Computed values

With HSE06 at r2SCAN's lattice, we obtain for the (Vac_{O}–Si_{Hf}) defect complex in ordered Hf0.5Zr0.5O2 (space group Pc) (polar orthorhombic phase, Hf and Zr in alternate (001) planes, charge -1, at a 3-fold site of O, C1 symmetry, atom: the defect's Si, with 2 O as neighbours) a single-atom (Einstein) wavenumber (stiffest axis, with all other atoms held) of 448 cm-1. With DFT (r2SCAN), we obtain for cleavage along the (10-10) plane of InP (space group P63mc) (B4 structure, cut through a 2.41 Å interplanar gap, each side ending in In and P atoms) a traction (at a rigid opening of 1.4 Å) of 7.37 GPa, a traction (at a rigid opening of 1.9 Å) of 3.67 GPa, a traction (at a rigid opening of 2.6 Å) of 1.25 GPa and a traction (at a rigid opening of 3.6 Å) of 0.31 GPa. Calculations on Re_3 on hydroxylated monoclinic HfO2(-111) (2.3 terminal, 2.3 bridging OH per nm²) (lowest energy found, reactions with the surface allowed) with rev-vdW-DF2 (remark: the same calculation in r2SCAN+rVV10 missed its lab check; may include a change of the surface itself; it reacts with the surface, and a lower structure may well be missing) yield a binding energy per atom against isolated adatoms (positive if bound) of 2.59 eV. Calculations on the band of the symmetric N-C stretch of CH3 bonded to N (one mode per cell) at the reacting site after the step SiMe3(NMe2) → SiMe3* + NMe2* on W(110), with half a layer of O in threefold hollows (2×1) (1.1 nm² cell) with DFT (PBEsol) (remark: not checked against measurements; the product may have lower forms) yield an infrared intensity (per cell, field normal to the surface) of 9.1 km/mol. Calculations on aqueous [Hf(C6H4O2)2(OH)(H2O)2]⁻ (pentagonal bipyramidal, singlet, ligand bound by 4 phenolic O; ligand, in any protonation state: catecholate) with ωB97M-V/SMD//B3LYP-D4 with no outer waters yield a HOMO energy of -7.410 eV, a LUMO energy (may be a diffuse state) of 0.727 eV, a continuum solvation energy of -324.9 kJ/mol and a dipole moment (about the center of mass) of 12.61 D. With DFT (r2SCAN), we obtain for a metal with a share of the trapped electrons at interstitial H (charge -1; with two electrons trapped on metals) in amorphous 3:1:1 indium-gallium-zinc oxide (remark: such values missed their lab check; a learned potential made the glass; most sites may ionize in a larger cell; most sites include a lasting rearrangement of the glass; most sites are probably less stable than at charge +1) a size of the quadrupole coupling C_Q of ⁷¹Ga (mean over 9 sites where that is Ga) of 22.1 MHz, a size of the quadrupole coupling C_Q of ⁷¹Ga (lowest of 9 sites where that is Ga) of 11.9 MHz, a size of the quadrupole coupling C_Q of ⁷¹Ga (highest of 9 sites where that is Ga) of 38.4 MHz and a scatter (1σ) of the size of the quadrupole coupling C_Q of ⁷¹Ga (over 9 sites where that is Ga) of 9.5 MHz. With PBEsol on HSE06 geometries, we obtain for Ir_{Si} in β-Si3N4 (charge -1, spin 1, about Cs symmetry, nucleus: Si with 4 N at 1.67 to 1.79 Å, 2.8 Å from the atom with the most spin) (remark: the ground state is unsure; the isotropic part lacks core polarization) an isotropic ²⁹Si hyperfine coupling a of 3.50 MHz and an axial ²⁹Si hyperfine coupling b (A∥ = a + 2b) of -0.77 MHz. With rev-vdW-DF2//r2SCAN+rVV10, we obtain for α-quartz SiO2(10-10) with 7.6 vicinal silanols per nm², after adsorbing 4.6 HF per nm² (1.31 nm² surface cell) a shift of the vacuum level from the unmodified surface (against the potential deep in the slab) of 0.22 eV. Calculations on the band of the symmetric Si-C stretch of CH3 bonded to Si (mixed with the Al-O stretch of O bonded to three Al and Si; one mode per cell) at the reacting site after the step SiMe3Cl → SiMe3* + Cl* on (0001)-oriented α-Al2O3 with a bare surface (cell area 1.4 nm²) with DFT (PBEsol) (remark: other bonds also changed, which the equation doesn't show; the product may have lower forms) yield a mean length of the stretching bonds of 1.891 Å. Calculations on the aqueous cleavage of the Si-O bond of Si(CH3)(OH)2-OH (a cluster model of a low-k organosilicate) by OH⁻ (associative attack at 1 molar etchant, with 3 more water molecules included explicitly) with ωB97M-V/SMD//B3LYP-D4 (remark: this method missed its lab check) yield a Gibbs energy barrier at 25 °C (largest rise from the reactants or any minimum reached first) of 48.5 kJ/mol, a log10 of the Eyring rate per bond in s⁻¹ (25 °C, 1 mol/L of etchant) of 4.3 and a log10 of the second-order Eyring rate constant per bond in L mol⁻¹ s⁻¹ (25 °C, dilute limit) of 4.3. Calculations on the (H_{i}–Zr_{Sc}) defect complex in bixbyite Sc2O3 (most favourable atomic arrangement for each defect charge) with hybrid DFT (HSE06) (remark: the pair may not be bound; not checked against measurements) yield a lowest principal value of the elastic dipole (positive if it expands the crystal) (charge -2, Fermi level at the valence band top) of 9.5 eV, a middle principal value of the elastic dipole (positive if it expands the crystal) (charge -2, Fermi level at the valence band top) of 11.5 eV and a highest principal value of the elastic dipole (positive if it expands the crystal) (charge -2, Fermi level at the valence band top) of 13.9 eV. With G0W0@ωB97X-D3(BJ)//ωB97X-D3(BJ), we obtain for gaseous AsOF (name: fluorooxoarsenic) a binding energy of occupied level 1 (counted from the highest, with levels of like energy grouped) of 11.8 eV, a binding energy of occupied level 2 (counted from the highest, with levels of like energy grouped) of 12.8 eV, a binding energy of occupied level 3 (counted from the highest, with levels of like energy grouped) of 15.8 eV, a binding energy of occupied level 4 (counted from the highest, with levels of like energy grouped) of 15.9 eV and a binding energy of occupied level 5 (counted from the highest, with levels of like energy grouped) of 20.0 eV. Calculations on the reaction TaH3Cp2(g) + 2 SiH3N(CH3)2(g) → TaSi2(s) + 2 CpH(g) + 2 CH3NCH2(g) + 9/2 H2(g) with optB88-vdW//rev-vdW-DF2 (remark: this method missed its lab check, putting depositions too far uphill) yield an electronic reaction energy of 2.68 eV, a reaction free energy with each gas at 1 bar (200 °C) of -1.16 eV, a reaction free energy with each gas at 1 bar (300 °C) of -1.87 eV and a reaction free energy with each gas at 1 bar (400 °C) of -2.58 eV. With ωB97M-V on a saddle from the learned potential OrbMol-v2, we obtain for the gas-phase silylation reaction Sb(N(CH3)2)3 + Si2H6 → Sb(N(CH3)2)2(SiH3) + SiH3N(CH3)2 (remark: not checked against measurements; DFT didn't confirm this saddle) a transition-state electronic energy relative to the separated reactants (singlet path) of 98.0 kJ/mol. Calculations on the reaction Ge-Se + HBr → Ge-Br + H-Se of one molecule with one Ge-Se bond in GeSe2 in the amorphous state (a single 2.44 Å bond, picked for its low product energy, between the attacked Ge (bound to 2 Se) and the leaving Se (bound to 2 Ge, bond angle 94°)) with transition-state theory on r2SCAN+rVV10 (remark: not checked against measurements; a learned potential made the glass; leaves out any barrier to the bond's final parting; no tunnelling or back reaction) yield a log10 of the prefactor in s⁻¹ (including the zero-point term, 25 °C) of 13.2, a log10 of the rate constant in s⁻¹ (once the molecule is beside the bond, 400 °C) of 10.1, a log10 of the rate per bond in s⁻¹ (in equilibrium with the gas at 1 bar, 400 °C) of 3.3, a log10 of the prefactor in s⁻¹ (including the zero-point term, 400 °C) of 12.8, a log10 of the rate constant in s⁻¹ (once the molecule is beside the bond, 900 °C) of 11.2 and a log10 of the rate per bond in s⁻¹ (in equilibrium with the gas at 1 bar, 900 °C) of 4.3. With r2SCAN+rVV10, we obtain for Nb on As's site in As2Se3 (space group C2/m) (on the 4i site with 6 Se neighbours at a mean 2.68 Å) a distance from the Nb atom to its nearest neighbour, Se (charge +2) of 2.45 Å, a displacement of the Nb atom from the lattice site (charge +2) of 0.03 Å, a distance from the Nb atom to its nearest neighbour, Se (charge +1) of 2.54 Å, a displacement of the Nb atom from the lattice site (charge +1) of 0.10 Å, a distance from the Nb atom to its nearest neighbour, Se (charge -1) of 2.46 Å and a displacement of the Nb atom from the lattice site (charge -1) of 0.21 Å. With HSE06 (partly with r2SCAN force constants) + T-matrix and Boltzmann transport, we obtain for Ce_{Zn} in ZnInGaO4 (space group R3m) (ordered approximant, net defect charge +2 e, 1×10²⁶ defects/m³, e-ph scattering omitted) (remark: the same calculation in r2SCAN missed its lab check on dopants that give free carriers; the defect's scattering is probably a little low; the real, disordered material conducts heat much less well) a mean phonon-defect scattering rate (0.5 THz) of 0.18 ns⁻¹, a mean phonon-defect scattering rate (1 THz) of 3.8 ns⁻¹, a mean phonon-defect scattering rate (1.5 THz) of 62 ns⁻¹, a mean phonon-defect scattering rate (2 THz) of 210 ns⁻¹, a mean phonon-defect scattering rate (3 THz) of 82 ns⁻¹ and a mean phonon-defect scattering rate (4 THz) of 69 ns⁻¹. With a mean-field microkinetic model on r2SCAN+rVV10//rev-vdW-DF2 (worse than guessing on published processes), we obtain for thermal Rh ALD (Rh(acac)(cod) + NH3) on Rh(211) (doses: 10 Pa for 2 s then 100 Pa for 10 s, with 5 s purges, acac: acetylacetonate, cod: 1,5-cyclooctadiene) (remark: this model missed its lab check; every site acts as a step edge in the model; the precursor already loosens a ligand as it lands; the model has no sink for the precursor's carbon, so any that stays limits growth; no sign that the precursor is stable; the slab's lower magnetic state isn't used) a highest temperature of the ALD window (scanned from 50 to 400 °C) of 400 °C. With hybrid DFT (HSE06), we obtain for Te_{O} in B4 ZnO (charge +1, spin 1/2, about C1 symmetry, nucleus: Zn with 3 O at 1.94 to 1.95 Å and 1 Te at 2.64 Å, 2.64 Å from the atom with the most spin) (remark: the isotropic part lacks core polarization) a principal ⁶⁷Zn hyperfine value (smallest in size) of -21.4 MHz, a principal ⁶⁷Zn hyperfine value (middle in size) of -40.0 MHz and a principal ⁶⁷Zn hyperfine value (largest in size) of -40.4 MHz. Calculations on interstitial H near the interface of Si3N4 on the polar faces of Al0.25Ga0.75N (in a-Si3N4, 0.1 Å from the Si3N4/Al0.25Ga0.75N(000-1) interface (N face, interface 2), bound to 1 N for q = +1 and 1 Si for q = -1) with hybrid DFT (HSE06) (remark: one site in one model) yield a net spin moment (charge state +1) of 0.00 μB, a length of the H atom's shortest bond, to N (charge state +1) of 1.021 Å and an intrinsic atomic orbital (IAO) charge of the H atom (charge state +1) of 0.30 e. Calculations on the reactant complex of the gas-phase addition Mo((CH3)3CN)2(N(CH3)2)2 + BH3 → MoH(BH2NC(CH3)3)((CH3)3CN)(N(CH3)2)2 (spin multiplicity 1) with r2SCAN-D4//ωB97X-D3(BJ) (remark: not checked against measurements) yield an enthalpy at 298 K relative to the separated reactants of -169.7 kJ/mol. With hybrid DFT (HSE06), we obtain for B on Si's site next to N on O's site in Si2N2O (space group Cmc21) (in its lowest form at each charge) (remark: the supercell may bias an open shell's anisotropy; not checked against measurements) a slope of the formation energy with tensile biaxial strain in the (001) plane (charge +1, Fermi level at the valence band top) of -7 meV/% and a slope of the formation energy with tensile strain under uniaxial stress along [100] (charge +1, Fermi level at the valence band top) of 12 meV/%. Calculations on a Ga atom (bonded to 4 O; 3.70 Å from the defect) at interstitial H (charge -1; as H on metal; nearest metals Ga at 1.6 Å, In at 2.1 Å, Ga at 3.0 Å, Ga at 3.0 Å and Ga at 3.3 Å) in amorphous In-Ga oxide (In:Ga = 1:5) with DFT (r2SCAN) (remark: not checked against measurements; a learned potential made the glass; usually not the lowest form at this charge; without the cell's charged background, about 0.2 eV higher per unit of positive charge; with the core hole its sign may differ) yield an initial-state Ga 1s binding-energy shift (relative to its element's mean in the defect-free film) of -0.28 eV and an initial-state Ga 1s binding-energy shift (relative to the same atom without the defect) of -0.03 eV. Calculations on Ir(C2H4)2(acac) on Ir(211) with 7.7 CO nm⁻² preadsorbed (1.82 nm² cell, acac: acetylacetonate) with rev-vdW-DF2 (remark: this method missed its lab check on clean surfaces; it may split as it lands) yield a change in adsorption energy from the clean surface (positive if weaker) of 2.27 eV. With hybrid DFT (HSE06), we obtain for Sc on Ga's site next to a vacancy of N in wurtzite GaN (space group P63mc) (charge +2, spin 1/2, about Cs symmetry, nucleus: Ga with 4 N at 1.93 to 2.04 Å, 5.13 Å from the atom with the most spin) (remark: rough, as it's sensitive to the k-mesh; the isotropic part lacks core polarization) a principal ⁶⁹Ga hyperfine value (smallest in size) of 16.4 MHz, a principal ⁶⁹Ga hyperfine value (middle in size) of 16.5 MHz and a principal ⁶⁹Ga hyperfine value (largest in size) of 21.0 MHz. With DFT (r2SCAN), we obtain for a Ga atom (bonded to 4 O; 3.47 Å from the defect) at interstitial H (charge +1; as a hydroxyl; nearest metals Ga at 2.4 Å, Zn at 2.5 Å, Ga at 2.6 Å, Ga at 3.0 Å and Ga at 3.1 Å) in amorphous Ga-Zn oxide (Ga:Zn = 2:1) (remark: not checked against measurements; a learned potential made the glass; without the cell's charged background, about 0.2 eV higher per unit of positive charge; with the core hole its sign may differ) an initial-state Ga 1s binding-energy shift (relative to its element's mean in the defect-free film) of 0.01 eV and an initial-state Ga 1s binding-energy shift (relative to the same atom without the defect) of 0.07 eV. With TASK on r2SCAN geometries, we obtain for ZnO (space group P63mc) with 1.39% Lu occupancy of the Zn sites (5.9×10²⁰ Lu atoms per cm³) (neutral dopants on a regular lattice, r2SCAN cell of the dopant-free crystal, SOC off) (remark: the same calculation in HSE06 missed its lab check) an optical effective mass along c (undoped host with as many electrons in rigid bands) of 0.386 m_e and an optical effective mass perpendicular to c (undoped host with as many electrons in rigid bands) of 0.404 m_e. Calculations on B_{Cd} in ordered Mg0.75Cd0.25Te (space group P-43m) (ordered phase of the alloy) with DD-RSH-CAM (remark: spin-orbit coupling matters here, and is left out; this method missed its lab check) yield a transition level above valence band (+1/-1) of 2.65 eV and a transition level below conduction band (+1/-1) of 0.71 eV. Calculations on a RuCl4 adsorbate on Al-terminated RuAl(100) bearing 16.7 H atoms nm⁻² (surface cell area 1.07 nm²) with RPBE//rev-vdW-DF2 (remark: the same calculation in rev-vdW-DF2 missed its lab check on clean surfaces; the layer rearranges into a higher form than its reference, and a lower one may exist; it may split as it lands) yield an adsorption energy (negative if bound) of -5.19 eV and a change in adsorption energy from the clean surface (positive if weaker) of 0.31 eV. With HISS + one-dimensional multiphonon theory with HSE06 coupling, we obtain for Ge on Al's site next to a vacancy of N in wurtzite AlN (space group P63mc) (net spin 1 μB at charge +1 and 0 μB at charge 0) (remark: other routes probably dominate; such values missed their lab check badly, and real capture can be far faster) a direct multiphonon capture cross-section at 300 K (electron capture at charge +1) of 3.3e-21 cm². With LAK on r2SCAN geometries, we obtain for an O atom (bonded to 2 In and 1 Zn; 2.99 Å from the defect) at an O vacancy holding one H (charge -1; as H on metal; the missing O was bonded to 3 In; nearest metals In at 2.1 Å, In at 2.6 Å, In at 2.6 Å, Ga at 2.6 Å and Ga at 3.1 Å) in amorphous 2:1:3 indium-gallium-zinc oxide (remark: such values missed their lab check; a learned potential made the glass; the structure isn't a minimum in HSE06; it may ionize in a larger cell; metals trap two of the electrons, and in HSE06 such forms are almost never as stable as charge +1) a quadrupole coupling C_Q of ¹⁷O of 4.81 MHz. Calculations on Zr_{C} in diamond (C) (most favourable atomic arrangement for each defect charge) with DD-r2SCAN yield a relaxation volume (charge 0) of 16.0 Å³, a slope of the formation energy with tensile biaxial strain in the (001) plane (charge 0) of -837 meV/%, a slope of the formation energy with tensile strain under uniaxial stress along [110] (charge 0, minimum over orientations) of -535 meV/% and a slope of the formation energy with tensile strain under uniaxial stress along [110] (charge 0, maximum over orientations) of -294 meV/%.